Calculated properties

- La8O8Te3S (P4/mmm, no. 123): DFT-PBEsol crystallographic density Dx 6.534 g/cm^3, mean NN distance 2.583 Å, lattice parameter a 5.721 Å, c 12.84 Å, La-site bond length averaged over the 4 nearest neighbours 2.356 Å
- HfMo5 intermetallic (Cmmm, no. 65), in the unit cell of VMo5: DFT-r2SCAN N(E) within ~0.2 eV of EF 0.420 states/eV per atom, Hill shear modulus 129.5 GPa, Hill-averaged Young's modulus 341.2 GPa, Voigt-Reuss-Hill Poisson ratio ν_VRH 0.318, longitudinal sound speed in the polycrystalline material 6.361 km/s, polycrystalline shear wave velocity 3.289 km/s
- magnesium copper phosphide MgCu4P2 (R-3m, no. 166), uniaxial [11-20] strain of +2%: WC N(E) within ~0.2 eV of EF 0.140 states/eV per atom
- ordered In0.625Al0.375P0.125Sb0.875 (Pmm2, no. 25), in the unit cell of Ga5Al3PSb7: HSEsol theoretical Eg^dir 0.901 eV
- La2PdCuO6 (R-3): DFT-PBEsol N(E) within ~0.2 eV of EF 0.490 states/eV per atom
- Rh3Cu2Ag2 intermetallic (Cmcm, no. 63): DFT-PBEsol N(E) within ~0.4 eV of EF 0.945 states/eV per atom, near-EF spin polarization -3.94 %, maximum local spin moment 0.268 μ_B
- Cr4GaTe4Se4 (F-43m, no. 216): MS1 (remark: doubtful: a missing or small moment may come from starting with too little spin, or none) N(E) within ~0.4 eV of EF 0.744 states/eV per atom
- Fe2PtNi9 intermetallic (Cmmm, no. 65), uniaxial [001] strain of -1.5%: EAM (force field) cell volume per atom 11.1 Å^3/atom
- La3Pt2AuIn3 intermetallic (P-62m, no. 189): SevenNet-l3i5 (machine-learned potential) (remark: without LO-TO splitting) top zone-centre optical mode 138 1/cm
- scandium indium nitride Sc5In2N7 (C2/m, no. 12), 33% unlike-species pairs, C2/m ordering: vdW-DF-cx formation energy -1.73 eV/atom
- Y3Pt2Hg3 intermetallic (P-62m, no. 189): TPSS (remark: doubtful: it includes the strain energy of another functional's geometry) formation energy -0.84 eV/atom
- 2H-NbSe2: r²SCAN+D3(BJ) (remark: doubtful: a label or description may not fit the structure that was computed) incompressibility 46 GPa; vs measured: bulk modulus 41 GPa